First-principles data

Task: estimate the r2SCAN result for calcium beryllium germanide (CaBeGe) [P4/nmm].
Answer: volume 19 Å3/atom

Q: What does r2SCAN give for platinum gold boride (Pt₉Au₆B₂) [P31m]?
A: The volume is 15 Å3/atom.

Q: What does PBEsol give for calcium rhodium germanide (CaRhGe₃) [Pm3̄n]?
A: The volume is 18 Å3/atom.

Q: What does r²SCAN+rVV10 give for MgBe3Te4 [Pmc21]?
A: The volume is 25 Å3/atom.